{"compound": "the reaction CH2OH* → CHOH* + H* on Ru(0001) precovered with 3.9 O per nm²", "system": "1.02 nm² cell", "method": "rev-vdW-DF2", "remark": "not checked against measurements", "reaction energy at infinite separation of the adsorbed species [eV]": -0.19}